First-principles data

According to PBEsol, RhAl (CsCl prototype), Σ5 (310)[001] symmetric tilt GB, Zr on Al site (A = 0.84 nm² per solute) (remark: not checked against measurements) has a minimum segregation energy over all sites, relative to a substitutional site in bulk RhAl (negative if bound) of -1.08 eV.